- CsMg4Bi3 [P4/mmm], Zn_Mg center, 1/16 substitution: r²SCAN substitution energy 0.86 eV
- Ru6IrAg [P4/mmm], Pd_Ag center, 1/4 substitution: PBEsol substitution energy -1.36 eV
- Cs2SnCl4Br2 [I4/mmm], I_Cl center, 1/16 substitution: r²SCAN substitution energy 0.97 eV
- Ti4Co7Ge6 [Im-3m], As_Ge center, 1/12 substitution: PBEsol substitution energy -0.09 eV
- CrB-type ScSi [Cmcm], Pb_Sc center, 1/14 substitution: HSE06 substitution energy 3.73 eV
- NbS2 [P-6m2], As substituting for S (site 3 of 4), 1 in 24: optB88-vdW (remark: doubtful: it includes the strain energy of another functional's geometry) substitution energy 2.23 eV
- Cu3PSSe3 [Cm], Cl_Se center (site 1 of 2), 1/12 substitution: r²SCAN substitution energy -0.31 eV
- TaIr [Pmma], Cu_Ir center (site 1 of 2), 1/12 substitution: r²SCAN-L (remark: doubtful: it includes the strain energy of another functional's geometry) substitution energy 1.48 eV